DFT results

compound  space group  method  result
KSr2NpCl8  Pmmm  r2SCAN+rVV10  electron density of states mass 8.3 m_e; effective density of conduction states at 300 K 6.1e+20 per cm³; distance to the next conduction band of its spin 0.01 eV; distance to the conduction bottom of the other spin 0.80 eV; hole mass 11 m_e; hole density of states mass 7.7 m_e
Ti3RuO8  Immm  HSE06  calculated band gap 1.50 eV